Calculated properties

[r2SCAN] orthorhombic B4Ta3 [Immm]: 0 K compliance matrix element S11 = 1.97 1/TPa, 0 K compliance matrix element S22 = 2.38 1/TPa, 0 K compliance matrix element S33 = 1.94 1/TPa, 0 K compliance matrix element S12 = -0.60 1/TPa, 0 K compliance matrix element S13 = -0.30 1/TPa, 0 K compliance matrix element S23 = -0.59 1/TPa
[r²SCAN+U] Sr2MnSi2O7 [P-421m]: elastic compliance sum S11 + S12 at 0 K = 5.65 1/TPa, 0 K compliance matrix element S13 = -2.32 1/TPa, 0 K compliance matrix element S33 = 9.28 1/TPa
[r2SCAN] hexagonal Al4C4Si [P63mc]: elastic compliance sum S11 + S12 at 0 K = 2.11 1/TPa, 0 K compliance matrix element S13 = -0.28 1/TPa, 0 K compliance matrix element S33 = 2.62 1/TPa
[r2SCAN] Mo2CoB2 [Immm]: 0 K compliance matrix element S11 = 2.42 1/TPa, 0 K compliance matrix element S22 = 2.07 1/TPa, 0 K compliance matrix element S33 = 2.14 1/TPa, 0 K compliance matrix element S12 = -0.70 1/TPa, 0 K compliance matrix element S13 = -0.75 1/TPa, 0 K compliance matrix element S23 = -0.30 1/TPa